Computed values

[HSE06 hybrid DFT] Al1 Au2 F6 Na1 (R3̄, no. 148): electron effective mass = 0.53 m_e
[GGA-PBEsol] TlHBr (Immm): electron effective mass = 0.41 m_e